Calculated properties

ωB97M-V/SMD//B3LYP-D4 with no outer waters predicts that aqueous-phase [Sb(H2PO4)(OH)2(H2O)2] (roughly square pyramidal, singlet, ligand bound by 1 phosphoryl O, protonated at phosphoryl O ×2; ligand, in any protonation state: phosphate) has a Wiberg bond order from Sb to the ligand's phosphoryl O of 0.48, a lowest Sb–OH Wiberg bond index of 0.64, a WBI_max(Sb–OH) of 0.66, a lowest Sb–O(H2O) WBI of 0.12 and a maximum antimony–water bond order (Wiberg) of 0.18.